Computed values

r²SCAN on HSE06 geometries run on baddeleyite (ZrO2), defect pair of C at the O position and Ga at the Zr position (CO–GaZr), charge +2, spin 1/2, on the O site with 3 Zr at a mean 2.09 Å, about C1 symmetry, nucleus: O with 1 Ga at 1.93 Å and 3 Zr at 2.14 to 2.29 Å, 3.07 Å from the atom with the most spin finished: quadrupole coupling eQVzz/h of ¹⁷O = -2.53 MHz, net spin on the atom (in its Voronoi cell) = 0.016 electrons